Calculated properties

Compound & Space group & Functional & Atomic volume [Å³/atom] \\
\hline
Al2CuCo2 & R-3m & PBE & 12.8 \\
GeScBiTe4 & I-4m2 & PBEsol & 30.7 \\